formula & case & method & remark & C 1s core-electron binding energy (CEBE) from the adsorbate-free substrate's vacuum level on a scale anchored to one measured line [eV] \\
\hline
α-cristobalite SiO2(101) with 2.4 OSiMe3 and 2.4 OH per nm² & C atom (bonded to 3 H and Al; one of 3 alike) of intact adsorbed AlMe3, coverage 0.61 per nm² & HSE06 ΔSCF on r²SCAN+rVV10 geometries & its lab check passed, but had no case like this; one of several forms of this termination & 287.70 \\